crystal & case & theory & remark & excess energy of C on a substitutional site over the most favorable C configuration there [eV] \\
\hline
interfacial diffusion of C at the Cu(111)/TaN(0001) coincidence interface with Ta-terminated WC-type TaN & domain-matched at 4:3 surface unit cells, 30° twist, TaN carrying strains of -0.6% and -0.6% & r²SCAN & this method missed its lab check; an idealized interface & 0.62 \\
C diffusion along the coincidence interface of Cu(111) with two sheets of graphene & 12:13 interface supercell, layers twisted by 16.1°, graphene lattice strained -1.5% and -1.5% & RPBE+D4 & the same calculation in r2SCAN missed its lab check; an idealized interface & 0.67 \\